Nb₃Zr (P2/m) | MACE-MPA-0 (machine-learned potential) | mean atomic volume: 19 Å3/atom
wurtzite SiGe (P6₃mc) | r2SCAN meta-GGA | mean atomic volume: 21 Å3/atom
Ru5Co (P-3m1), -1.5% biaxial strain in the (0001) plane | DFT (PBE) | mean atomic volume: 13 Å3/atom
VNbC2 (P-6m2) | SevenNet-l3i5 (machine-learned potential) | mean atomic volume: 12 Å3/atom